monoclinic ZrO₂ (space group P2₁/c, no. 14), pair made of a Ge dopant on a Zr site and a Ga dopant on a Zr site, charge 0, spin 1/2, about C1 symmetry, nucleus: Zr with 7 O at 2.09 to 2.25 Å, 3.36 Å from the atom with the most spin / r²SCAN on HSE06 geometries (remark: a lower, rearranged state exists; the isotropic part is numerically unsure by about 3 MHz; the isotropic part lacks core polarization; in a test radical the isotropic part was over 25% off the all-electron value) / isotropic ⁹¹Zr HFCC 4.58 MHz
ordered Hf₀.₅Zr₀.₅O₂ (space group Pc, no. 7), Pt dopant on a Hf site, polar orthorhombic phase, Hf and Zr in alternate (001) planes, charge -1, spin 1/2, about C1 symmetry, nucleus: Zr with 7 O at 2.03 to 2.28 Å, 3.22 Å from the atom with the most spin / DD-PBE0 on HSE06 geometries (remark: hardly checked against measurements for such a metal; the isotropic part is numerically unsure by about 3 MHz; the isotropic part lacks core polarization) / isotropic ⁹¹Zr HFCC 3.06 MHz